Simulation summary

Q: What does DFT-PBE give for BaHfGeCl (space group R3m)?
A: The density of states within about 0.2 eV of the Fermi level is 0.623 states/eV per atom and the mean Fermi velocity is 3.452 10⁵ m/s.